Computed values

With DFT (PBE), we obtain for a thin (110)-oriented layer of HfCoSi (thickness t ≈ 8 Å (ordered-cell indices)) a cell length a of 4.092 Å, a b of 5.787 Å, a mean nearest-neighbour (NN) spacing of 2.376 Å and an out-of-plane distance between the outermost atoms of 6.154 Å.

Calculations on Al2NP in R3m, No. 160 with DFT (PBE) yield a cell length a of 3.483 Å, a c-axis lattice parameter of 17.48 Å, a mass per unit volume of 2.684 g/cm3, a mean nearest-neighbour (NN) spacing of 2.041 Å and a shortest interatomic distance d_min of 1.913 Å.

Calculations on Hf2Ti3N5 in I4/mmm with r2SCAN meta-GGA yield a cell length a of 3.096 Å and a c-axis lattice parameter of 21.83 Å.

Calculations on Bi substituting for Te in MoSTe in P-3m1 (1 in 8) with PBE+D3(BJ) yield a cell length a of 3.328 Å, a c-axis lattice parameter of 12.90 Å, an average distance from the impurity site to the 3 nearest atoms of 2.864 Å and a relative change in volume per atom of 0.279 %.

Calculations on a two-dimensional crystal of HfSe2 (hafnium diselenide) (biaxial strain ε∥ = +1%) with DFT (PBEsol) yield a cell length a of 3.746 Å and an out-of-plane distance between the outermost atoms of 3.117 Å.

Calculations on Pb5S4Se in C2/m with DFT (PBEsol) yield a cell length a of 7.271 Å, a b of 4.198 Å and a c-axis lattice parameter of 17.31 Å.

Calculations on Na2Ag2SeTe in P4mm, No. 99 with r2SCAN meta-GGA yield a cell length a of 4.373 Å and a c-axis lattice parameter of 7.405 Å.

With DFT (PBE), we obtain for a Mn-for-Zr substitution in ZrTaC2 in R-3m, No. 166 (substituted fraction x = 1/7) a cell length a of 3.214 Å, a c-axis lattice parameter of 15.86 Å, an average distance from the impurity site to the 6 nearest atoms of 2.255 Å and a relative change in volume per atom of -1.641 %.